Task: estimate the RPBE ΔSCF on r2SCAN+rVV10 geometries result for a surface Mo atom (bonded to O and 10 Mo, and to C and Ru of the adsorbate; 1.2 Å below the adsorbate-free surface's top heavy atom; one of 2 alike) beside reacted tricarbonyl(2,3-dimethylbutadiene)ruthenium (split into C8H10O2Ru (on Mo and O) and CO (on Mo)) on O-covered Mo(110) (0.50 ML, threefold sites, 2×1) (surface coverage 0.89 nm⁻²) (remark: its lab check passed, but had no case like this; other products may be lower).
Answer: Mo 3d5/2 core-level binding energy relative to E_F (calibrated against one experimental peak) 227.89 eV and Mo 3d5/2 BE shift from the substrate signal 0.00 eV